## Mg2Cd5STe6 (R3m), +2.4% biaxial strain in the (0001) plane
GGA-PBEsol results
calculated lowest direct bandgap: 0.521 eV

## KHI2 (I4/mcm), -1.5% biaxial strain in the (001) plane
r2SCAN+D3(BJ)-ATM results
calculated lowest direct bandgap: 4.272 eV

## ordered CdS0.2Te0.8 (I-4)
DD-PBE0 results
calculated lowest direct bandgap: 1.251 eV

## Pb2TeI2 (R-3m)
HSE results
calculated lowest direct bandgap: 2.012 eV

## ZrSn2S4Se2 (Cm), +0.75% isotropic strain within the (010) plane
HSE06+D3(BJ) results
calculated lowest direct bandgap: 1.627 eV
energy relative to the unstrained structure: 0.684 meV per atom
average in-plane normal stress (+ tensile, − compressive): 0.609 GPa

## ZnBr3 (C2), in the unit cell of CdBr3
HSE12 results
remark: doubtful: it relaxed to a cell whose proportions differ from the given one's by over 8%
calculated lowest direct bandgap: 4.056 eV

## Sr2TiSnO6 (I4/m)
PBEsol+U results
calculated lowest direct bandgap: 3.104 eV

## TlBiF4 (P4/mmm)
HSE results
calculated lowest direct bandgap: 5.165 eV